At the r²SCAN+rVV10 level, monoclinic Rb3As7 [Cc, No. 9] shows an E_form of -0.43 eV per atom.

At the r2SCAN level, KRuO3 [Pn-3] shows an E_form of -1.41 eV per atom.

At the r2SCAN level, SrTiO3 [R-3c] shows a net magnetic moment μ of 0.00 μB/atom.

At the r2SCAN level, K3CoF6 [P21/c] shows a computed VBM–CBM gap of 2.70 eV.

At the PBE level, tetragonal Gd2EuS4 [I-42d, No. 122] shows a highest magnetic moment on any atom of 6.83 Bohr magnetons, a magnetization of 0.53 T and a ferromagnetic stabilization energy relative to the lowest competing magnetic order of -30 meV per magnetic atom.

At the HSE06 level, ScSb [Pm-3m] shows a computed VBM–CBM gap of 0.00 eV.

At the r2SCAN level, trigonal Al2Rh2Si [P-3m1, No. 164] shows an average volume per atom of 14.8 Å³ per atom.

At the r2SCAN level, tetragonal BeNi2Mn [P4/mmm, No. 123] shows a highest magnetic moment on any atom of 3.56 Bohr magnetons, a magnetization of 0.00 T, an absolute spin polarisation at the Fermi level of 0.0 % and a ferromagnetic stabilization energy relative to the lowest competing magnetic order of -247 meV per magnetic atom.